Calculated properties

rigid-ion Morse (force field) predicts that ordered Mg0.25Zn0.75O (P3m1) (under biaxial strain of -2.4% in the (11-20) plane) has a volume of 12 Å³/atom.

AM05 predicts that NiCu3 (Cmmm) (at 6 gigapascals) has a volume of 11 Å³/atom.

PBEsol predicts that Pd3Bi2Se2 (C2/m) has a volume of 21 Å³/atom.

PBE gives LaTiGe3 (P6_3/mmc) a volume of 21 Å³/atom.